Mo2WTe6, free-standing 2D crystal by HSE => E_vac − E_VBM 5.13 eV
PtPdSi in #119, neutral Pt antisite on the Si site, under +3% of biaxial strain in the (001) plane, 24-atom cell, from the pure elements by SevenNet-0 (machine-learned potential) => formation energy E_f 3.05 eV
BaSrNiWO6 in #216, La substitutional on Ba, 1 in 4 by GGA-PBEsol => lattice parameter a 7.926 Å, average bond length at the dopant site (12 nearest neighbors) 2.731 Å, relative change in volume per atom -0.174 %
Y3Sc2InN6, (010)-oriented slab, about 7 Å thick ({110} on the underlying tetragonal axes) by r²SCAN => E_vac − E_VBM 3.45 eV